First-principles data

According to DFT-PBEsol, the (100) face of monoclinic Sc3Ir2Ga4 [#12] (8.5 Å thick film) has an E_surf of 1.7 J/m².

At the EAM (force field) level, the (110) surface of TiMo2 [I4/mmm] (8.8 Å film) shows an E_surf of 1.9 J/m².

At the DFT (LDA) level, the (11-20) face of trigonal ordered Zr0.75Ti0.25As [#156] (5.6 Å thick film) (remark: doubtful: it includes the strain energy of another functional's geometry) shows an E_surf of 1.7 J/m².

At the DFT (LDA) level, the (010) face of orthorhombic TiMo3 [#65] (11.2 Å thick film) (remark: doubtful: it includes the strain energy of another functional's geometry) shows an E_surf of 3.0 J/m².

According to PBEsol+D3(BJ), the (010) face of orthorhombic ordered Mg0.5Zn0.5Te [#33] (4.4 Å thick film) has an E_surf of 0.5 J/m².

According to HSE12s, the (010) face of monoclinic Pd5Au [#12] (4.1 Å thick film) (remark: doubtful: it includes the strain energy of another functional's geometry) has an E_surf of 1.4 J/m².

According to hybrid DFT (HSE06), the (110) surface of TiRu5Al4 [P4/mmm] (6.4 Å film) (remark: doubtful: it includes the strain energy of another functional's geometry) has an E_surf of 2.6 J/m².

According to vdW-DF-C09, the (010) face of laurionite-type HPbOI (4.2 Å thick film) (remark: doubtful: it includes the strain energy of another functional's geometry) has an E_surf of 0.4 J/m².